Computed values

Formula & Functional & Remark & Hirshfeld charge on the Ni in the product [e] \\
\hline
formation of NiH(OH)Cl2 from NiCl2 and H2O by gas-phase oxidative addition & ωB97X-D3(BJ) & spin-contaminated; a species has a lower, rearranged form & 0.27 \\